Calculated properties

Compound	Space group	Case	Theory	Calculated energy gap [eV]
GaInAsSb(110) slab	P222_1, No. 17	t_film = 13.0 Å	HSE12+SOC	1.2
Zr2HfSe3TeS2	Cm, No. 8	-	r2SCAN-L	0.2
PuSrO4(11-20) slab	R-3m, No. 166	t_film = 3.9 Å	PBEsol	0.2
NiBa2O4(001) slab	I4/mmm, No. 139	t_film = 19.3 Å	WC	0.0